formula  space group  functional  result
Tl3FeCl5  No. 97  r2SCAN+U+rVV10 shifted to the HSE06 gap  refractive index in the long-wavelength limit 2.05; ion-clamped dielectric constant 4.19; refractive index at a wavelength of 589 nm 2.12; optical birefringence (λ → ∞) 0.038; birefringence at 589 nm 0.046; constringence 20
jacutingaite (HgPt2Se3)  -  DFT (r2SCAN)  average Bader volume per Hg atom 23.6 Å^3; average Bader volume per Pt atom 19.0 Å^3; average Bader volume per Se atom 22.5 Å^3
La2SeF4  No. 166  DFT (r2SCAN)  mean atomic volume 16.8 A^3/atom
NaCa2SbBr8  P2/m  r2SCAN+rVV10  calculated band gap 2.68 eV